Relaxed structures from a DFT study of interstitial O near the interface of SiO2 on GaN(1-100)

They can include metastable forms and reference structures, such as a clean host or a free molecule. Learned potentials proposed many of the starting structures, and made any amorphous part.

A periodic cell (Ga80H4N80O70Si35), relaxed in r2SCAN:
269
Lattice="12.7344 0 0 0 10.3688 0 -0.7418 0.9081 25.2844" pbc="T T T"
N 10.857 4.716 0.399
Ga 10.874 2.744 0.587
N 4.521 4.849 0.631
Ga 10.892 7.944 0.635
Ga 7.664 8.034 0.631
Ga 1.352 8.052 0.612
N 10.82 9.9 0.643
N 1.429 10.042 0.605
Ga 1.369 2.801 0.695
N 7.651 4.613 0.662
N 1.363 4.753 0.67
Ga 4.552 2.893 0.81
Ga 4.491 8.068 0.814
N 4.58 10.023 0.828
Ga 7.693 2.71 0.932
N 7.658 10 0.888
Ga 12.486 0.248 1.5
Ga 9.268 5.376 1.482
Ga 12.452 5.432 1.462
N 9.26 7.326 1.542
N 12.475 2.198 1.582
Ga 6.124 5.435 1.639
Ga 2.922 5.487 1.616
N 12.51 7.384 1.583
Ga 9.31 0.228 1.705
Ga 2.948 0.288 1.704
N 2.944 2.241 1.699
N 9.371 2.166 1.708
N 2.866 7.43 1.702
N 6.11 7.379 1.666
Ga 6.111 0.275 1.83
N 6.077 2.213 1.829
N 9.255 4.768 3.332
Ga 12.479 2.824 3.428
N 12.477 4.789 3.351
Ga 9.244 8.005 3.37
Ga 12.481 8.017 3.424
N 12.501 9.982 3.38
Ga 9.336 2.823 3.504
Ga 2.929 2.866 3.519
N 2.915 4.823 3.459
N 6.102 4.81 3.476
Ga 2.879 8.026 3.541
Ga 6.099 8.005 3.503
N 2.93 9.983 3.513
N 9.306 9.956 3.509
Ga 6.114 2.864 3.601
N 6.11 9.954 3.602
Ga 10.852 5.452 4.185
N 10.833 7.392 4.215
Ga 1.322 0.241 4.391
Ga 7.73 0.247 4.439
Ga 10.93 0.203 4.391
N 1.326 2.204 4.404
N 7.741 2.2 4.437
N 10.925 2.187 4.429
Ga 1.294 5.442 4.404
Ga 4.51 5.444 4.401
Ga 7.721 5.429 4.369
N 4.494 7.39 4.43
N 7.702 7.377 4.393
Ga 4.509 0.254 4.46
N 4.508 2.207 4.462
N 1.283 7.394 4.49
N 10.712 4.908 6.036
Ga 10.793 7.823 6.112
Ga 1.378 2.82 6.248
Ga 10.952 2.903 6.238
N 1.483 4.76 6.242
N 4.59 4.777 6.234
N 7.7 4.773 6.207
Ga 7.672 8.042 6.228
N 10.96 9.838 6.222
N 1.361 9.956 6.243
Ga 4.555 2.828 6.281
Ga 7.76 2.826 6.264
Ga 4.533 8.028 6.268
N 4.542 9.973 6.277
N 7.743 9.987 6.262
Ga 1.336 7.992 6.377
N 11.521 6.076 6.555
Ga 9.376 10.579 7.139
N 2.962 2.174 7.173
N 6.164 2.192 7.175
N 9.375 2.193 7.161
N 12.507 2.202 7.162
Ga 3.058 5.421 7.173
Ga 6.159 5.429 7.156
Ga 9.239 5.455 7.164
N 2.991 7.373 7.237
N 6.111 7.378 7.176
N 9.205 7.399 7.15
Ga 2.952 10.593 7.187
Ga 6.146 10.613 7.171
Ga 12.507 10.583 7.157
Ga 0.247 5.612 7.452
Ga -0.179 2.809 9.005
Ga 2.994 2.82 8.993
Ga 6.193 2.837 9.001
Ga 9.376 2.823 9.009
N 3.013 4.782 9.012
N 6.208 4.79 9.001
N 9.394 4.778 8.983
Ga -0.059 7.981 9.014
Ga 6.175 8.009 9.014
Ga 9.394 8.018 8.965
N -0.169 9.943 8.99
N 2.989 9.95 9.013
N 6.171 9.959 8.991
N 9.379 9.973 8.982
N -0.099 4.751 9.125
Ga 3.01 8.008 9.096
N 1.409 2.151 9.887
N 4.6 2.174 9.885
N 7.775 2.206 9.95
N 10.964 2.187 9.941
Ga 4.615 5.432 9.915
Ga 7.811 5.4 9.944
Ga 10.983 5.415 9.927
N 7.802 7.352 9.869
N 11.017 7.369 9.898
Ga 4.583 10.582 9.928
Ga 7.767 10.619 9.875
Ga 10.976 10.589 9.907
Ga 1.476 5.44 10.033
N 4.601 7.379 10.012
Ga 1.414 10.558 9.957
N 1.479 7.385 10.154
Ga 1.415 2.846 11.668
Ga 4.587 2.836 11.682
N 4.602 4.793 11.715
Ga 7.81 8.025 11.651
Ga 11.008 7.99 11.747
N 4.565 9.947 11.748
N 10.984 9.939 11.721
N 7.756 9.971 11.675
Ga 7.751 2.824 11.814
Ga 10.976 2.845 11.778
N 1.427 4.806 11.812
N 7.825 4.766 11.8
N 10.946 4.795 11.797
N 1.419 9.925 11.784
Ga 4.615 8.013 11.875
Ga 1.461 8.008 12.064
N 2.99 2.214 12.548
N -0.136 2.136 12.627
N 9.375 2.138 12.643
N 6.293 7.323 12.632
N 9.369 7.412 12.641
Ga 9.363 10.573 12.591
N 6.128 2.13 12.723
Ga 3.044 5.4 12.732
Ga 6.195 5.366 12.675
Ga -0.175 10.536 12.704
Ga 6.173 10.537 12.677
Ga 2.997 10.604 12.743
Ga -0.183 5.355 12.777
Ga 9.382 5.43 12.807
N -0.208 7.31 12.917
N 3.149 7.362 13.153
H 9.399 2.411 13.628
Si 2.936 2.84 14.197
O 2.952 4.427 14.227
O 6.026 4.393 14.201
O 6.139 9.532 14.203
O 9.211 9.764 14.189
H 2.909 10.263 14.216
Si 0.061 2.744 14.263
Si 5.797 2.818 14.331
O -0.181 4.324 14.28
Si 6.418 7.959 14.276
Si 9.263 8.168 14.253
O -0.2 9.604 14.279
Si 12.182 8.062 14.522
O 9.454 5.015 14.585
O 1.536 2.287 14.8
O 4.32 2.315 14.837
Si 3.68 7.482 14.925
O 7.879 7.59 14.897
O 10.64 7.729 14.949
O 5.259 7.078 14.983
O 11.676 1.896 15.065
O 6.733 2.126 15.412
O 3.727 8.923 15.71
O 0.201 7.372 15.766
O 2.889 6.454 15.883
Si 9.356 4.699 16.16
O 7.899 4.128 16.543
Si 11.373 2.283 16.601
O 10.372 3.516 16.584
Si 7.287 2.676 16.822
O 8.269 1.457 17.142
O 9.629 5.872 17.237
O 0.028 2.74 17.271
Si 3.913 9.181 17.315
O 10.797 1.024 17.432
Si 0.114 7.592 17.384
Si 2.807 6.429 17.514
O 0.409 9.175 17.569
O 2.804 10.311 17.669
O 6.278 2.893 18.046
O 1.262 6.6 17.96
O 3.644 7.729 18.003
O 5.301 9.652 18.028
Si 9.375 1.072 18.208
O 3.439 5.11 18.195
O 11.49 7.296 18.187
Si 1.437 10.005 18.485
Si 10.125 6.543 18.615
Si 0.423 2.522 18.821
O 9.039 10.027 18.829
O 0.808 0.982 19.069
O 1.632 3.49 19.125
O 8.941 7.514 19.128
O 9.407 2.249 19.322
O 4.132 2.78 19.362
Si 3.105 4.015 19.354
Si 5.72 2.545 19.512
Si 5.63 9.845 19.632
O 1.817 9.023 19.685
O 11.941 2.945 19.775
O 6.035 1.018 19.894
O 10.432 5.601 19.923
Si 8.555 8.893 19.852
O 6.941 8.974 20.065
Si 10.581 2.4 20.433
O 4.307 9.532 20.538
O 6.358 3.455 20.698
O 3.149 4.635 20.836
Si 2.895 8.765 20.838
O 3.246 7.208 20.885
O 10.87 0.911 20.96
O 8.143 5.351 21.126
O 5.455 5.864 21.216
O 9.417 9.079 21.229
Si 9.742 5.089 21.308
O 10.062 3.506 21.484
Si 6.665 4.816 21.509
Si 3.854 5.888 21.527
O 12.047 8.987 21.779
Si 10.7 9.909 21.8
O 2.052 9.145 22.155
O 10.313 5.779 22.693
Si 0.569 9.292 22.795
O 6.673 4.687 23.131
O 3.434 5.81 23.102
O 0.291 10.88 23.115
O 10.506 10.429 23.312
O 2.596 0.905 23.844
O 8.185 11.061 23.819
O 8.227 6.621 23.937
O 5.391 11.1 23.878
Si 9.838 6.479 24.085
O 5.577 6.824 24.107
Si 6.85 5.861 24.221
O 0.526 8.434 24.161
Si 9.721 1.047 24.282
Si 1.062 1.298 24.265
O 10.074 2.611 24.358
O 0.751 2.862 24.374
Si 3.986 6.634 24.367
O 10.409 7.938 24.351
H 6.91 8.778 24.403
Si 6.828 1.192 24.531
Si 3.994 1.319 24.502
O 4.036 2.915 24.549
O 3.422 8.113 24.53
O 6.924 2.765 24.647
H 0.664 5.999 24.988

A periodic cell (Ga160H8N160O141Si70, charge +2, net moment 2 μB), relaxed in HSE06:
539
Lattice="12.7344 10.3688 0 -12.7344 10.3688 0 -0.7418 0.9081 25.2844" pbc="T T T"
N -1.84 4.69 0.378
N -1.838 15.065 0.42
Ga -1.828 2.711 0.558
N 1.43 4.739 0.611
N 4.579 4.831 0.638
Ga -1.8 7.94 0.63
Ga 1.402 8.054 0.594
N -1.879 9.89 0.65
N 10.854 9.878 0.636
N -11.26 10.025 0.591
N 1.464 10.038 0.607
Ga -1.827 13.098 0.594
N 4.573 15.204 0.626
Ga -1.8 18.293 0.645
Ga 1.398 18.402 0.595
Ga 1.419 2.782 0.654
N -5.045 4.6 0.661
Ga -5.003 8.024 0.687
Ga 7.736 8.01 0.688
Ga 1.407 13.164 0.687
N -5.02 14.975 0.702
N 1.399 15.114 0.672
Ga -8.184 8.054 0.802
Ga 4.554 8.054 0.803
N -8.109 10.007 0.829
N 4.619 10.007 0.83
Ga -8.135 13.243 0.801
Ga 4.592 13.247 0.798
N -5.033 9.987 0.909
N 7.69 9.98 0.894
Ga -5 13.065 0.943
Ga 7.722 13.055 0.903
Ga -3.428 5.359 1.447
Ga -0.221 5.425 1.352
Ga -0.206 0.221 1.464
N -0.214 2.175 1.534
Ga -0.213 10.614 1.486
Ga -3.394 15.725 1.536
Ga -0.252 15.787 1.463
Ga -6.568 5.421 1.64
Ga 6.175 5.423 1.648
Ga 2.975 5.475 1.583
N -3.385 7.307 1.615
N -0.184 7.374 1.576
N -0.221 12.558 1.58
Ga 2.97 15.848 1.59
N -3.393 17.671 1.619
N -0.181 17.736 1.583
N -6.57 7.366 1.687
N 2.915 7.417 1.677
N 6.158 7.366 1.69
Ga -9.746 10.646 1.683
Ga -3.384 10.586 1.716
Ga 9.342 10.567 1.694
Ga 2.989 10.653 1.688
N -3.326 12.525 1.73
N 9.397 12.513 1.685
N -9.752 12.599 1.682
N 2.984 12.601 1.688
N 2.922 17.789 1.677
Ga -6.587 10.636 1.833
Ga 6.147 10.634 1.828
N -6.619 12.572 1.837
N 6.117 12.574 1.828
N -0.18 4.772 3.24
N -3.429 4.76 3.322
Ga -0.213 2.793 3.364
N 2.966 4.814 3.439
Ga -3.404 7.987 3.439
Ga -0.191 8.027 3.398
N -0.205 9.975 3.377
Ga -0.222 13.198 3.414
N -3.383 15.147 3.42
N -0.227 15.158 3.352
N 2.977 15.181 3.436
Ga -0.189 18.356 3.411
N -0.183 20.318 3.35
Ga -3.371 2.795 3.472
Ga 2.971 2.853 3.495
Ga -9.79 8.026 3.499
Ga -6.579 8.002 3.517
Ga 2.951 8.03 3.491
Ga 6.16 8 3.519
Ga 9.342 7.951 3.452
N -3.378 9.931 3.528
N 9.334 9.906 3.5
N -9.764 9.987 3.499
N 2.964 9.984 3.504
Ga -3.359 13.196 3.52
Ga 2.972 13.228 3.501
N -6.582 15.173 3.495
N 6.161 15.175 3.497
N -6.581 9.951 3.611
N 6.148 9.952 3.608
Ga -6.584 13.225 3.605
Ga 6.153 13.223 3.598
Ga -1.789 5.456 3.986
N -1.771 2.086 4.309
Ga 1.347 5.433 4.314
Ga 10.966 10.511 4.317
Ga -1.786 15.793 4.344
Ga 1.356 15.796 4.339
N 1.35 2.218 4.378
Ga -4.959 5.432 4.378
Ga 4.553 5.446 4.395
N -1.771 7.342 4.378
N -8.19 7.394 4.429
N -4.962 7.374 4.427
N 1.341 7.384 4.423
N 4.535 7.393 4.431
N 7.759 7.362 4.423
Ga -11.379 10.615 4.362
Ga -4.966 10.613 4.447
Ga -1.768 10.6 4.376
Ga 1.356 10.637 4.361
Ga 7.772 10.593 4.444
N -1.769 12.548 4.419
N -4.956 12.566 4.449
N 1.36 12.582 4.384
N 7.786 12.564 4.446
Ga -4.964 15.788 4.389
Ga 4.549 15.817 4.397
N -1.775 17.746 4.386
N 1.363 17.747 4.416
Ga -8.192 10.62 4.455
Ga 4.543 10.622 4.455
N -8.198 12.577 4.459
N 4.544 12.575 4.459
N -1.783 4.446 5.689
Ga -1.794 2.501 6.159
Ga 1.363 2.835 6.213
N -4.959 4.806 6.245
N 1.361 4.827 6.204
N 4.569 4.802 6.237
Ga -1.861 8.007 6.193
Ga -5.016 8.057 6.25
Ga 1.464 8.078 6.206
N -1.773 9.933 6.229
N -11.357 9.979 6.208
N 1.369 9.988 6.218
N 10.954 9.986 6.212
Ga -1.79 13.211 6.239
Ga 1.364 13.214 6.221
N -4.966 15.16 6.236
N -1.793 15.164 6.201
N 1.364 15.167 6.196
N 4.555 15.17 6.238
Ga -1.777 18.379 6.23
Ga 1.375 18.386 6.247
Ga -8.196 8.029 6.268
Ga 4.565 8.029 6.267
Ga 7.759 8.007 6.255
N -8.186 9.98 6.276
N -4.976 9.99 6.276
N 4.544 9.977 6.277
N 7.753 9.962 6.27
Ga -8.177 13.214 6.272
Ga -4.963 13.207 6.273
Ga 4.556 13.217 6.271
Ga 7.774 13.205 6.266
N -1.775 5.206 6.689
Ga 2.999 5.438 7.15
N -9.79 12.584 7.148
Ga -0.215 15.807 7.149
Ga 2.947 15.81 7.142
N -0.208 2.192 7.163
N -6.589 7.389 7.175
O -0.144 7.442 7.25
N 2.945 7.393 7.213
N 6.148 7.383 7.173
N -3.404 7.453 7.199
Ga -9.783 10.619 7.165
Ga -6.588 10.626 7.169
Ga -3.373 10.617 7.166
Ga -0.206 10.617 7.164
Ga 2.96 10.633 7.174
Ga 6.152 10.617 7.164
Ga 9.345 10.571 7.169
N -6.571 12.58 7.169
N -3.37 12.566 7.184
N -0.214 12.561 7.16
N 2.953 12.577 7.15
N 6.172 12.579 7.164
N 9.357 12.553 7.186
Ga -6.556 15.8 7.157
Ga -3.372 15.799 7.157
Ga 6.133 15.807 7.159
N -3.366 17.755 7.159
N -0.198 17.762 7.205
N 2.954 17.762 7.205
Ga -0.184 20.942 7.17
Ga 0.018 5.496 7.354
Ga -3.602 5.555 7.361
Ga -0.22 2.831 9.002
N 2.961 4.809 8.982
Ga -6.596 8.031 9.019
Ga 6.151 8.025 9.013
Ga -3.374 8.079 9.042
N -9.777 9.983 8.992
N -6.585 9.979 8.988
N -3.376 10.01 9.006
N -0.199 9.984 9.001
N 2.958 9.984 8.996
N 6.147 9.976 8.984
N 9.356 9.977 8.998
Ga -9.769 13.211 8.979
Ga -6.567 13.222 9
Ga -3.388 13.216 9.026
Ga -0.219 13.221 8.986
Ga 2.965 13.221 8.975
Ga 6.167 13.219 8.999
Ga 9.344 13.203 9.037
N -6.56 15.174 8.996
N -3.377 15.165 8.998
N -0.217 15.174 8.991
N 2.956 15.175 8.974
N 6.172 15.177 9.001
Ga -3.359 18.385 8.997
N -0.202 20.341 8.999
N -3.409 4.796 9.089
N -0.179 4.817 9.093
Ga 2.974 8.046 9.077
Ga -0.177 18.387 9.066
Ga 2.956 18.404 9.064
Ga -0.159 8.09 9.209
N -1.797 2.219 9.948
N 1.372 2.191 9.871
Ga 4.575 5.45 9.893
N -4.97 7.372 9.879
N 7.767 7.367 9.865
Ga -11.349 10.586 9.95
Ga -8.183 10.603 9.917
Ga -5.004 10.649 9.89
Ga -1.789 10.645 9.932
Ga 4.559 10.606 9.918
Ga 7.737 10.63 9.884
Ga 10.948 10.614 9.92
N -8.167 12.566 9.871
N -1.794 12.59 9.946
N 1.373 12.563 9.866
N 4.569 12.566 9.869
Ga -4.959 15.783 9.944
Ga 1.371 15.835 9.916
Ga 4.551 15.821 9.889
Ga -5.007 5.418 10.015
Ga -1.808 5.428 10.008
Ga 1.429 5.464 9.996
N -8.184 7.402 9.985
N -1.775 7.384 9.957
N 4.555 7.4 9.986
Ga 1.397 10.611 9.956
N -4.991 12.598 9.955
N 7.743 12.59 9.956
Ga -1.801 15.79 9.959
N -1.778 17.745 9.957
N 1.419 7.412 10.1
N 1.403 17.779 10.083
Ga 1.378 13.255 11.649
Ga 1.383 2.871 11.663
N 4.565 4.811 11.689
Ga 7.777 8.041 11.655
Ga -4.968 8.051 11.67
N -8.199 9.966 11.731
N -5.01 9.992 11.68
N -1.782 9.963 11.733
N 4.533 9.966 11.73
N 7.723 9.987 11.677
N 10.951 9.964 11.728
Ga -8.176 13.221 11.678
Ga 4.554 13.225 11.675
N 1.361 15.213 11.722
N 4.561 15.181 11.687
Ga -1.789 2.855 11.802
N -4.96 4.78 11.843
N -1.823 4.807 11.836
N 1.381 4.837 11.774
Ga -1.777 8.019 11.813
N -11.347 9.941 11.766
N 1.386 9.941 11.768
Ga -5.017 13.215 11.823
Ga -1.789 13.235 11.79
Ga 7.71 13.204 11.832
N -4.943 15.155 11.8
N -1.826 15.178 11.808
Ga -1.773 18.381 11.785
Ga -8.162 8.032 11.858
Ga 4.583 8.033 11.86
Ga 1.413 18.389 12.029
Ga 1.432 8.031 12.078
N -9.776 12.6 12.529
N 2.951 12.603 12.521
N -0.161 2.155 12.624
N -6.487 7.34 12.619
N 6.254 7.338 12.614
Ga -3.409 10.597 12.605
Ga 9.327 10.586 12.6
N -3.392 12.527 12.644
N -0.161 12.527 12.615
N 9.339 12.521 12.646
Ga 3.008 5.411 12.704
N -3.415 7.429 12.659
Ga -9.769 10.619 12.728
Ga -6.601 10.556 12.676
Ga -0.199 10.564 12.708
Ga 2.968 10.629 12.727
Ga 6.136 10.552 12.674
N -6.637 12.517 12.723
N 6.088 12.514 12.726
Ga -6.579 15.751 12.664
Ga 2.981 15.788 12.666
Ga 6.13 15.754 12.691
N -3.411 17.8 12.653
Ga -0.2 20.921 12.704
Ga -3.397 5.447 12.844
Ga -0.206 5.375 12.791
Ga -0.212 15.748 12.76
Ga -3.39 15.819 12.823
N -0.238 7.332 12.923
N -0.24 17.701 12.912
N 3.107 7.377 13.119
N 3.101 17.744 13.108
H -3.365 12.801 13.626
H 9.366 12.787 13.631
O 2.906 4.436 14.19
O -6.636 9.543 14.191
O 6.093 9.537 14.186
O -3.573 9.782 14.193
O 9.161 9.779 14.191
H -9.846 10.276 14.207
H 2.884 10.273 14.204
Si -9.829 13.22 14.18
Si 2.893 13.233 14.169
O -6.752 14.777 14.182
O 2.885 14.816 14.158
O 5.968 14.771 14.202
Si 0.044 2.76 14.264
O -0.174 4.34 14.277
Si -6.365 7.975 14.267
Si 6.376 7.97 14.262
Si -3.52 8.191 14.27
O -0.22 9.62 14.27
Si 0.038 13.137 14.252
Si -6.971 13.206 14.336
Si 5.749 13.2 14.34
O -0.186 14.715 14.253
Si -3.516 18.556 14.262
O -0.226 19.988 14.27
Si -0.584 8.089 14.534
Si -0.583 18.452 14.524
O -3.267 5.04 14.606
O -3.292 15.405 14.593
O 1.515 2.289 14.785
O -8.449 12.702 14.82
O 1.507 12.669 14.78
O 4.267 12.71 14.819
O -7.525 7.078 14.943
O 5.215 7.078 14.944
Si 3.643 7.493 14.909
O -4.907 7.609 14.894
O 7.832 7.607 14.891
O -2.129 7.767 14.943
Si 3.633 17.856 14.898
O -2.128 18.129 14.937
O -1.083 12.296 15.048
O -1.086 1.932 15.059
O -6.047 12.528 15.432
O 6.67 12.507 15.431
O -9.037 8.921 15.685
O 3.703 8.926 15.694
O 0.163 7.393 15.769
O 2.847 16.822 15.846
O 0.16 17.762 15.766
O 2.85 6.459 15.851
Si -3.381 4.711 16.177
Si -3.387 15.081 16.167
O -4.846 14.513 16.529
O 7.896 14.492 16.504
Si -1.368 2.301 16.606
O -2.349 3.549 16.609
Si -1.379 12.66 16.592
O -2.369 13.899 16.578
Si -5.471 13.075 16.836
Si 7.271 13.058 16.822
O 8.256 11.843 17.131
O -4.5 11.852 17.159
O 0.036 2.724 17.262
O -3.145 5.884 17.253
Si -8.838 9.169 17.295
Si 3.898 9.169 17.304
O 0.015 13.09 17.265
O -3.113 16.241 17.25
Si 0.095 7.591 17.392
O -1.971 11.395 17.392
O 10.78 11.404 17.409
Si 0.094 17.962 17.388
Si 2.783 6.418 17.485
Si 2.782 16.788 17.48
O 0.397 9.165 17.594
O -9.943 10.297 17.648
O 0.396 19.538 17.587
O 2.791 10.295 17.656
O 1.243 6.59 17.939
O 1.243 16.961 17.935
O -9.107 7.713 17.962
O 3.627 7.712 17.97
O -7.453 9.632 18.015
O 5.284 9.631 18.019
O -6.459 13.319 18.069
O 6.296 13.305 18.062
O 3.414 5.099 18.16
O -1.261 7.287 18.185
Si -3.374 11.447 18.197
Si 9.363 11.436 18.19
O 3.418 15.471 18.156
O -1.256 17.662 18.196
Si -11.296 9.996 18.486
Si 1.438 9.994 18.493
Si -2.625 6.546 18.625
Si -2.618 16.909 18.628
Si 0.431 2.512 18.813
O -3.697 10.026 18.807
O 9.031 10.01 18.784
Si 0.429 12.879 18.81
O 1.633 3.482 19.129
O -11.915 11.346 19.067
O 0.813 11.342 19.067
O 1.641 13.843 19.103
O -3.803 17.875 19.138
O -3.795 7.52 19.152
Si 3.096 4.033 19.347
O -3.307 12.605 19.324
O 9.407 12.585 19.329
Si 3.102 14.394 19.332
O -8.596 13.184 19.39
O 4.145 13.176 19.363
Si -7.013 12.933 19.526
Si 5.726 12.925 19.513
Si -7.109 9.853 19.612
Si 5.63 9.851 19.614
O -0.796 2.936 19.749
O 1.84 9.016 19.688
O 1.839 19.388 19.681
Si -4.181 8.911 19.847
Si 8.553 8.899 19.833
O -0.78 13.309 19.768
O -2.306 5.596 19.919
O -6.71 11.395 19.856
O 6.035 11.392 19.855
O -2.304 15.973 19.936
O -5.793 8.996 20.053
O 6.943 8.989 20.052
Si -2.143 2.384 20.421
Si -2.134 12.765 20.429
O -8.419 9.549 20.534
O 4.316 9.562 20.536
O -6.358 13.8 20.735
O 6.372 13.798 20.721
O 3.128 4.687 20.813
Si -9.819 8.77 20.834
Si 2.918 8.784 20.845
O 3.135 15.032 20.807
O 3.307 7.241 20.932
O 3.293 17.591 20.897
O -1.84 11.288 20.974
O 10.902 11.278 20.963
O -4.578 5.327 21.14
O 5.477 5.833 21.235
O -3.313 9.107 21.219
O 9.428 9.097 21.199
O -4.572 15.697 21.163
O 5.472 16.203 21.217
Si -2.98 5.071 21.299
Si -2.973 15.447 21.321
O -2.654 3.493 21.471
Si 3.88 5.892 21.532
O -2.648 13.867 21.483
Si -6.049 15.162 21.54
Si 6.68 15.163 21.516
Si 3.872 16.253 21.516
O -0.677 8.991 21.78
Si -2.022 9.914 21.794
O -0.674 19.342 21.771
Si -2.016 20.27 21.78
O -10.67 9.131 22.149
O 2.062 9.163 22.152
O -2.399 5.763 22.682
O -2.392 16.123 22.711
Si 0.581 9.294 22.788
Si 0.583 19.639 22.784
O 3.487 5.789 23.113
O -12.415 10.855 23.114
O 0.308 10.877 23.126
O 6.695 15.051 23.143
O 3.479 16.165 23.098
O -6.037 15.05 23.167
O -2.208 10.413 23.318
O 10.525 10.4 23.301
O -4.518 11.043 23.836
O 8.208 11.022 23.825
O -10.092 11.245 23.842
O -4.472 6.611 23.947
O -7.298 11.068 23.897
O 5.418 11.055 23.888
O 2.624 11.26 23.855
O -4.462 16.971 23.963
Si -2.864 6.461 24.068
O -7.114 6.832 24.116
O 5.631 6.819 24.15
Si -2.857 16.825 24.1
Si -5.852 5.859 24.217
O 0.548 8.433 24.153
Si -11.626 11.641 24.246
O 0.549 18.783 24.151
O -2.644 2.575 24.344
O 0.806 2.835 24.347
Si -2.985 11.403 24.284
Si 9.744 11.382 24.269
Si 1.094 11.662 24.261
Si -5.835 16.219 24.251
Si 4.041 6.615 24.37
O -2.289 7.908 24.369
O -2.636 12.962 24.375
O 0.786 13.221 24.375
Si 4.032 16.991 24.356
O -2.287 18.277 24.376
O -9.267 8.096 24.53
O 3.468 8.087 24.535
H -5.687 8.727 24.461
H 7.033 8.725 24.46
Si -5.869 11.54 24.547
Si 6.854 11.523 24.529
Si -8.698 11.664 24.499
Si 4.028 11.664 24.5
O 6.94 13.095 24.633
O -8.657 13.255 24.55
O 4.078 13.256 24.551
O -5.777 13.11 24.668
H 0.763 5.968 24.928
H 0.688 16.356 24.991
